Calculations on Ge4BiSb3Se10 (space group #6) with LDA (remark: doubtful: it includes the strain energy of another functional's geometry) yield an energy of mixing from Ge2Sb2Se5 and Ge2Bi2Se5 in the Cm structure of 1.604 meV/atom.

With PBEsol, we obtain for Ge2BiSbSe5 (space group #8) an energy of mixing from Ge2Sb2Se5 and Ge2Bi2Se5 in the Cm structure of 2.141 meV/atom.